Computed values

## orthorhombic Ti3B4(1 0 0) surface (Immm, orthorhombic), 6.0 Å film
DFT (r2SCAN) results
vacuum work function: 4.02 eV

## trigonal TaWSSe3 (P3m1, trigonal), neutral tungsten vacancy (V_W) (next to 6 Se), 36-atom cell
DFT (r2SCAN) results
electronic density of states near the Fermi level (within about 0.4 eV): 0.549 states/eV per atom

## trigonal Zr2TiSe6 (P-31m, trigonal)
r2SCAN+D3(BJ) results
atomic volume: 24.3 Å³ per atom

## monoclinic Ca2Pd2Au3(0 0 1) surface (C2/m, monoclinic), 12.8 Å film
hybrid DFT (HSE06) results
electronic density of states near the Fermi level (within about 0.2 eV): 0.289 states/eV per atom

## rorisite (CaFCl), neutral fluorine vacancy (V_F), under +1.2% of biaxial strain in the (001) plane, 24-atom cell
r2SCAN+rVV10 results
total spin moment per cell: 1 μB
maximum spin magnetic moment on a single atom: 0.042 μB

## PtSn2V2Se10 (Cm)
r2SCAN+rVV10 results
electronic density of states near the Fermi level (within about 0.4 eV): 0.470 states/eV per atom
spin polarisation near the Fermi level: 48.31 %
maximum spin magnetic moment on a single atom: 1.625 μB

## cubic Yb3InC (Pm-3m, cubic), substitutional nitrogen impurity at the carbon site (N_C), 1 in 7
r2SCAN+rVV10 results
electronic density of states near the Fermi level (within about 0.4 eV): 5.557 states/eV per atom

## triclinic In2Ga5P2As5 (P1, triclinic), substitutional aluminum impurity at the indium site (Al_In) (next to 4 As), 1 in 4
GW (G₀W₀@r2SCAN) results
theoretical largest gap near E_F: 1.624 eV
theoretical highest occupied to lowest unoccupied eigenvalue gap: 1.624 eV

## tetragonal Y3Zn2Ga (P4/mmm, tetragonal)
DFT (LDA) results
electronic density of states near the Fermi level (within about 0.4 eV): 0.806 states/eV per atom

## cubic MgBeHg6S8 (F-43m, cubic)
DFT (r2SCAN) results
CBM effective mass: 0.10 m_0

## tetragonal ordered Sn0.1875Si0.3125Ge0.5 (I-4, tetragonal), substitutional boron impurity at the silicon site (B_Si) (site 2 of 3), 1 in 10
r2SCAN+rVV10 results
substitution energy E_sub: 1.03 eV

## tetragonal ScPt2Zn(1 1 0) surface (P4/mmm, tetragonal), 4.7 Å film
hybrid DFT (HSE06) results
theoretical band gap: 0.00 eV

## MgLa2Y (I-4m2)
DFT (r2SCAN) results
cell length a: 5.033 Å
c-axis length: 10.28 Å
mass density: 4.987 g/cc
average nearest-neighbor distance: 3.559 Å
shortest interatomic contact: 3.559 Å

## tetragonal Sr2CuNi3Sb4 (P-4m2, tetragonal), neutral carbon interstitial defect (C_i), 30-atom cell
DFT (r2SCAN) results
electronic density of states near the Fermi level (within about 0.4 eV): 0.434 states/eV per atom

## gamma-MoC (P-6m2), Bi substituting for Mo, 1 in 18
DFT (r2SCAN) results
substitution energy E_sub: 7.66 eV

## K2Au4AsPSe8 (P222)
DFT (r2SCAN) results
photon energy at which the absorption coefficient reaches 10 μm⁻¹: 2.248 eV
power reflection coefficient at 589 nm: 26.09 %
optical constant n at 589 nm: 3.030
optical extinction coefficient at a wavelength of 589 nm: 0.397
optical constant n at 193 nm: 2.018
optical extinction coefficient at a wavelength of 193 nm: 1.511